{"compound": "slab model of the tetragonal ZrO2 (110) surface (P42/nmc, free-standing, 6 cation layers)", "system": "indexed on a 3.6 × 3.6 × 5.2 Å cell, with 1 H2O taken up on each face per 26 Å² cell", "method": "r2SCAN+rVV10", "remark": "this method missed its lab check; the bare film is only metastable; it may have no barrier to the lower form; only metastable", "binding energy per adsorbed H2O relative to the pristine film (negative for favorable binding) [eV]": -1.982}
{"compound": "free-standing HfO2 slab (parent phase: polar orthorhombic Pca21, orientation: (011), cation layers: 8)", "system": "polar axis c, with 3 × (O replaced by 2 F) on each face per 37 Å² cell", "method": "PBEsol on r2SCAN+rVV10 geometries", "remark": "not checked against measurements; includes the effect of the field from its faces' net charge; the bare film is only metastable", "E_sub per substitution of 2 F for one O on the pristine slab, using HF and producing H2O (negative when energetically favoured) [eV]": -1.849}
{"compound": "free-standing Hf0.5Zr0.5O2 slab (parent phase: polar orthorhombic Pca21, orientation: (001), cation layers: 6)", "system": "polar axis c, Hf and Zr in alternate planes, at +1.5% biaxial strain, with 1 × (OH⁻ added on the positive face and H⁺ added on the negative face) per 27 Å² cell", "method": "r2SCAN+rVV10", "remark": "not checked against measurements; rough, as the bare film leaves this phase", "H2O adsorption energy per pair of charges placed on the faces, relative to the clean slab (negative if exothermic) [eV]": -1.310}